Calculated properties

At the r2SCAN meta-GGA level, MoNi8 (I4/mmm) shows a B0 of 235 GPa. At the r²SCAN+U level, trirutile-type F6Fe2Li shows a B0 of 88 GPa.